DFT results

formula, symmetry, system, functional, remark, result
amorphous SiO2 with 4.1×10¹⁴ OH/cm², -, "MoO2Cl2 adsorbed on a full inhibitor layer of (dimethylamino)trimethylsilane (bound by SiMe3(NMe2) + H* → SiC3H9* + C2H7N; 2.8 per nm²), less one molecule per cell,, A = 1.45 nm² per cell", ωB97M-V//r2SCAN+rVV10, not checked against measurements; one patch of a glass that a learned potential made; the slab has a lower form, molecular adsorption energy (negative if bound) -0.51 eV
monoclinic ZrO2, P21/c, "interstitial Mn, with the pure elements as reservoirs", r2SCAN with HSE06 band edges, a lower state may be missing; not checked against measurements, formation energy with Fermi level in mid gap 0.34 eV; most stable charge with Fermi level in mid gap 2 e
gas-phase dissociation InMe2(CF3)⁺ → InMe(CF3)⁺ + CH3, -, -, ωB97M-V//ωB97X-D3(BJ), not checked against measurements, dissociation energy at 0 K 1.00 eV
reaction 6 RhSi(s) + Si2H6(g) → 2 Rh3Si4(s) + 3 H2(g), -, -, RPBE//rev-vdW-DF2, not checked against measurements, electronic reaction energy -0.25 eV; reaction free energy with each gas at 1 bar (200 °C) -1.23 eV; reaction free energy with each gas at 1 bar (300 °C) -1.41 eV; reaction free energy with each gas at 1 bar (400 °C) -1.60 eV
amorphous In-Ga-Zn oxide (In:Ga:Zn = 4:2:3), -, "In atom (with a share of the trapped electrons; neighbours O at 2.24, 2.24, 2.26 and 2.32 Å; nearest metal Zn at 2.72 Å; 2.08 Å from the defect) at an O vacancy (charge 0; the missing O was bonded to 3 In and 1 Zn; nearest metals Zn at 1.8 Å, In at 2.1 Å, In at 2.6 Å, In at 2.7 Å and Ga at 3.1 Å)", LAK on r2SCAN geometries, "such values missed their lab check, which had only other elements; a learned potential made the glass", quadrupole coupling C_Q of ¹¹⁵In -288 MHz; field-gradient asymmetry η 0.42
amorphous In-Ga oxide (In:Ga = 3:1), -, "O atom (bonded to 2 In and 1 Ga; 2.75 Å from the defect) at an O vacancy holding one H (charge +1; as H on metal; the missing O was bonded to 3 In and 1 Ga; nearest metals Ga at 1.8 Å, In at 2.3 Å, In at 2.4 Å, In at 2.8 Å and In at 3.7 Å)", LAK on r2SCAN geometries, such values missed their lab check; a learned potential made the glass, quadrupole coupling C_Q of ¹⁷O 3.91 MHz
HfZrO4, "Pc, monoclinic", "Mg at the Hf position, ferroelectric orthorhombic phase with alternating (001) planes of Hf and Zr, q = -1, S = 1/2, near-C1 symmetry", HSE06, -, net spin on all the Hf atoms -0.01 electrons; net spin on all the Mg atoms -0.01 electrons; net spin on all the O atoms 1.03 electrons; net spin on all the Zr atoms -0.02 electrons
unsupported 5-cation-layer (111) slab cleaved from ferroelectric o-HfO2 (Pca21), -, "c-axis polarization, 3 H2O added to each side of the slab, in-plane cell area 45 Å²", r2SCAN+rVV10, not checked against measurements; includes the effect of the field from its faces' net charge, excess stress per face along the cell's 7.11 Å edge (positive if tensile) -1.15 N/m; excess stress per face perpendicular to the cell's 7.11 Å edge (positive if tensile) -0.14 N/m; magnitude of the shear excess stress per face along the cell's 7.11 Å edge 0.49 N/m
the reaction CH2C(C)CCH* → CH2CC* + CHC* on Ru/Si-terminated CsCl-type RuSi(110), -, -, harmonic transition-state theory on optB88-vdW//rev-vdW-DF2, the same calculation in rev-vdW-DF2 missed its lab check on barriers, "log10 of the forward rate constant in s⁻¹ (200 °C) 0.7; log10 of the forward rate constant in s⁻¹ (300 °C) 3.1; log10 of the forward rate constant in s⁻¹ (400 °C) 4.8; log10 of the backward rate constant in s⁻¹ (300 °C, per site at unit coverages) 2.8"
"wurtzite AlN alloyed with Mg and Hf at 16.7% and 16.7% of the cation sites, respectively", -, "film orientation (0001), -2% biaxial strain, single quasi-random Al32Mg8Hf8N48 supercell, mono-domain", r2SCAN+rVV10, not checked against measurements, "piezoelectric constant e33 1.77 C/m²; piezoelectric constant e31 -0.73 C/m²; piezoelectric constant e15 -0.44 C/m²; piezoelectric constant e31,f of a clamped film -1.50 C/m²"
dual cation-doped m-ZrO2 (P21/c) with Gd on 6.25% and Ce on 3.12% of cation sites and charge-compensating vacancies on 1.56% of O sites, -, "no applied stress, one SQS realization with cell contents Zr29Gd2CeO63", HSE06 on r2SCAN+rVV10 geometries, not checked against measurements; 4f levels left out, calculated band gap (counting any defect levels) 3.64 eV
hydrolytic Si–N scission mediated by aqueous H3PO4 in a Si(NHSiH3)F2-NHSiH3 cluster representing silicon nitride, -, "with 3 extra explicit water molecules and 1 M etchant, via an associative route", B3LYP-D4/C-PCM, this method missed its lab check; ωB97M-V's Si-N barriers are far below those from measured etch rates, Gibbs energy rise at 25 °C (between the two points that set ωB97M-V's barrier) 62.8 kJ/mol
CoCp2 adsorbed on bare Co(0001), -, "coverage 1.19 per nm², intact", vdW-DF2, "partly dissociated, with a bond stretched by over 18%; at best metastable, as a reacted form is lower in r2SCAN+rVV10", shortest bond from adsorbate Co to surface Co 2.31 Å
gaseous NH2CH2CH2CH2, -, -, ωB97M-V//ωB97X-D3(BJ), not checked against measurements, adiabatic ionization energy (the cation is rearranged) 5.71 eV
reaction Ru(cod)(CO)3(g) + 2 HCHO(g) → Ru(s) + 4 C2H2(g) + 5 CO(g) + 4 H2(g), -, "cod: 1,5-cyclooctadiene", r2SCAN+rVV10//rev-vdW-DF2, "this method missed its lab check, putting depositions too far uphill", electronic reaction energy 14.12 eV; reaction free energy with each gas at 1 bar (200 °C) 5.65 eV; reaction free energy with each gas at 1 bar (300 °C) 4.17 eV; reaction free energy with each gas at 1 bar (400 °C) 2.67 eV
"Al0.75Sc0.25N (wurtzite), Y content 8.33% of cation sites", -, "(0001) film, εxx = εyy = +2%, single SQS cell (Al32Sc12Y4N48)", r2SCAN+rVV10, -, effective coordination number of N 3.7; mean bond length of N 1.967 Å
an isolated pair of neutral As and Cs atoms, -, "lowest electronic state found, spin-unrestricted", scalar-relativistic r2SCAN, -, expectation value of S² (0.7 Å apart) 6.01; expectation value of S² (0.8 Å apart) 0.00; expectation value of S² (0.9 Å apart) 0.00; expectation value of S² (1 Å apart) 0.00; expectation value of S² (1.1 Å apart) 0.00; expectation value of S² (1.2 Å apart) 0.00
CH3C(CH)C(CH2)CH2 adsorbed on Al-terminated RuAl(100), -, -, RPBE//rev-vdW-DF2, the same calculation in rev-vdW-DF2 missed its lab check, formation energy (against CH4(g) and H2(g)) 6.66 eV
MoO2(CH3)Br* dissociation into MoO2Br* and CH3* on Mo(111), -, -, r2SCAN+rVV10//rev-vdW-DF2, the same calculation in rev-vdW-DF2 missed its lab check, activation barrier from the adsorbed reactant 0.04 eV
NbRhSi, "Pnma, orthorhombic", "r²SCAN meta-GGA geometry, axes labelled c, a, b from longest to shortest", LAK + Boltzmann transport with a constant mean free path, the same calculation in r2SCAN missed its lab check; the mean Hall coefficient's sign depends on the scattering that is assumed, ordinary weak-field Hall coefficient at 295 K (negative if electron-like) (field along a) 6.33 ×10⁻¹⁰ m³/C; ordinary weak-field Hall coefficient at 295 K (negative if electron-like) (field along b) 7.55 ×10⁻¹⁰ m³/C; ordinary weak-field Hall coefficient at 295 K (negative if electron-like) (field along c) -5.99 ×10⁻¹⁰ m³/C; ordinary weak-field Hall coefficient at 295 K (negative if electron-like) (averaged over directions) 2.63 ×10⁻¹⁰ m³/C
"loss of one H atom from adsorbed CNH to the surface, forming CN* and H*, on Si-terminated WSi2(112) in the tetragonal phase", -, -, harmonic transition-state theory on rev-vdW-DF2, this method missed its lab check on barriers, "log10 of the backward rate constant in s⁻¹ (300 °C, per site at unit coverages) 1.1"
gaseous YCp2(OtBu), -, -, PBE0-D3(BJ), -, dipole moment 0.05 D; HOMO energy -6.20 eV; calculated HOMO-LUMO gap 4.99 eV; zero-point energy 767.1 kJ/mol; standard entropy at 298 K 573 J/(mol K); harmonic wavenumber of the strongest infrared band 792 cm-1
Pt2Ga, "Pmma, orthorhombic", r2SCAN-optimized geometry with lattice parameters b < c < a, HSE06 + Boltzmann transport with a constant mean free path, not checked against measurements, "transverse orbital magnetoresistance Δρ/ρ (averaged over three axes, with field times mean free path at 100 T nm) 2.7 %; transverse orbital magnetoresistance Δρ/ρ (averaged over three axes, with field times mean free path at 1000 T nm) 78 %; longitudinal orbital magnetoresistance Δρ/ρ (averaged over three axes, with field times mean free path at 100 T nm) 0.83 %; longitudinal orbital magnetoresistance Δρ/ρ (averaged over three axes, with field times mean free path at 1000 T nm) 9.7 %"
gas-phase dissociative ionization e⁻ + SnCl3(NMe2) → SnCl3 + NMe2⁺ + 2 e⁻, -, -, r2SCAN-D4//ωB97X-D3(BJ), "not checked against measurements; a ground state's spin is unsure; the ion is taken intact, though it has a lower isomer", thermochemical threshold energy at 0 K 10.79 eV